Computed values

Task: estimate the r2SCAN meta-GGA result for an oxygen vacancy with 2 nearby Hf replaced by 2 Y, near the interface of monoclinic HfO₂(001) with amorphous SiO₂ (interface 1, 0.7 Å deep in the monoclinic HfO₂) (remark: one site in one model; the same calculation in HSE06 missed its lab check).
Answer: ε(0/-1) − E_VBM (monoclinic HfO₂) 4.36 eV

Task: estimate the r2SCAN+rVV10 result for a freestanding Hf₀.₅Zr₀.₅O₂ membrane with (101) faces and 6 cation layers, derived from the tetragonal P42/nmc polymorph (indexed on a 3.6 × 3.6 × 5.2 Å cell, Hf and Zr in alternate planes, 1×2 cell, bare, doped with 2 La for Hf and 1 O vacancy per 90 Å² cell, dopants in the outermost cation layer at the face with the lower vacuum level before doping) (remark: this method missed its lab check; the doped film is only metastable with the dopants in the middle).
Answer: energy of segregation from the slab's innermost layers (negative when energetically favourable) -1.700 eV per La

Task: estimate the rev-vdW-DF2 result for the dissociation step *Ti(C₆H₆)₂(NH₃) → *Ti(C₆H₆)(NH₃) + *C₆H₆ on the (100) facet of TiN terminated by both N and Ti (remark: this method missed its lab check; the path may rise further; only an estimate, as no saddle converged).
Answer: E_a from the adsorbed reactant 0.97 eV

Q: What does r2SCAN+rVV10 give for Zr single atom + V_Te(top) + V_Te(bottom), same column, in free-standing 1H-MoTe₂ monolayer (at the minimum-energy position) (remark: at its deepest site the atom has taken the place of one Mo, which it pushed off)?
A: The normal distance to the central plane of the 2D layer is 0.00 Å, the Bader effective charge of Zr, positive for electron loss is 1.32 e, the Hirshfeld magnetic moment of Zr is 0.12 μ_B, the total magnetic moment is 0.0 μ_B, the nearest-neighbor Zr–Mo distance is 2.66 Å and the nearest-neighbor Zr–Te distance is 3.00 Å.